Computed values

| Compound | Space group | Theory | Formation energy [eV/atom] |
|---|---|---|---|
| RbKPbS2 | C2/m | r2SCAN+rVV10 | -0.99 |
| AgCo2S4 | Fd-3m | r2SCAN | -0.40 |
| PtAsTe4 | C2/m | r2SCAN+rVV10 | -0.17 |
| C10H15Cl2CrO | P-1 | r2SCAN+rVV10 | -0.30 |
| Li3EuMnN3 | R-3 | r2SCAN | -0.80 |
| Sc3SiC3 | Cmcm | r2SCAN | -0.61 |
| HfZr2Ni4Bi4 | I-42m | r2SCAN | -0.42 |
| ErCo2Si2 | I4/mmm | r2SCAN | -0.78 |
| La2Zn2InGa | P3m1 | r2SCAN | -0.60 |
| Ba3Ta2Se8 | P2 | r2SCAN+rVV10 | -1.61 |
| Na3LaMn3O3(AsO4)3 | P6_3/m | r2SCAN+U | -2.12 |
| NiAu5Zn4 | P4/mmm | r2SCAN | -0.16 |
| Sr6As2PI3 | C2/m | r2SCAN+rVV10 | -1.70 |
| Ca3Pd7Ga4 | C2/m | r2SCAN | -0.78 |
| Tl2MnBr5 | P4/mmm | r2SCAN+U+rVV10 | -0.90 |
| DyPtAs | P63/mmc | r2SCAN | -1.39 |
| FeCo6Ga | P-6m2 | r2SCAN | 0.03 |
| C8H7BaNO5 | P-1 | r2SCAN+rVV10 | -0.80 |
| LiNiPt2 | Cmmm | r2SCAN | -0.39 |
| Cs2PoI4 | I4/mmm | r2SCAN+rVV10 | -1.12 |
| K3AuO3 | P2_1/c | r2SCAN | -1.16 |
| Ba4GeAs4 | P-43n | r2SCAN+rVV10 | -1.21 |
| SrCuAu4Zn2 | R-3m | r2SCAN | -0.35 |
| K4Cu2SbAs | Amm2 | r2SCAN+rVV10 | -0.42 |